DFT results

r2SCAN gives C36 MgNi2 a Ni-3d N(EF) per eV per Ni atom of 0.89.

r2SCAN gives La2PtZnIn (P2_1/m) a La-5d N(EF) per eV per La atom of 0.71, a La-4f N(EF) per eV per La atom of 0.089, a Pt-5d N(EF) per eV per Pt atom of 0.13, a Zn-3d N(EF) per eV per Zn atom of 0.009, an In-5s N(EF) per eV per In atom of 0.028 and an In-5p N(EF) per eV per In atom of 0.55.

r2SCAN predicts that CrRh2 (P6_3/mmc) has a Cr-3d N(EF) per eV per Cr atom of 0.58 and a Rh-4d N(EF) per eV per Rh atom of 0.72.

r2SCAN gives Ca2Rh5GaSi2 (P4/mbm) a Ca-3d N(EF) per eV per Ca atom of 0.11, a Rh-4d N(EF) per eV per Rh atom of 0.30, a Ga-4s N(EF) per eV per Ga atom of 0.009, a Ga-4p N(EF) per eV per Ga atom of 0.20 and a Si-3p N(EF) per eV per Si atom of 0.18.

r2SCAN predicts that Cu8Al (I4/mmm) has a Cu-3d N(EF) per eV per Cu atom of 0.11 and an Al-3p N(EF) per eV per Al atom of 0.51.

r2SCAN predicts that La2CCl (R-3m) has a La-5d N(EF) per eV per La atom of 0.70, a La-4f N(EF) per eV per La atom of 0.067, a C-2p N(EF) per eV per C atom of 0.045 and a Cl-3p N(EF) per eV per Cl atom of 0.028.

r2SCAN predicts that PtCu4Au5 (P4/mmm) has a Pt-5d N(EF) per eV per Pt atom of 0.50, a Cu-3d N(EF) per eV per Cu atom of 0.099 and an Au-5d N(EF) per eV per Au atom of 0.11.

r2SCAN gives La2Ni4InGa (P-3m1) a Ga-4p N(EF) per eV per Ga atom of 0.58.